Simulation summary

Q: What does HSE06 on r2SCAN geometries give for a Zn atom (bonded to 4 O; 2.72 Å from the defect) at interstitial H (charge -1; as a hydroxyl; nearest metals Zn at 2.5 Å, Zn at 2.7 Å, In at 2.8 Å, In at 2.8 Å and In at 3.0 Å) in amorphous InZnO_x (In/Zn = 1/1) (remark: such values missed their lab check; a learned potential made the glass; it may ionize in a larger cell; metals trap two of the electrons, and in HSE06 such forms are almost never as stable as charge +1)?
A: The electric quadrupole interaction constant C_Q(⁶⁷Zn) is 10.2 MHz.